{"compound": "NaLaFeO4", "space_group": "P4/nmm", "method": "r2SCAN+U", "remark": "the magnetic order is undecided", "largest atomic magnetic moment [μB]": 3.23, "saturation magnetization [T]": 0.52, "modulus of the electron spin polarization P(EF) [%]": 100, "energy gain of the FM state over the most stable alternative spin configuration [meV per magnetic atom]": 2}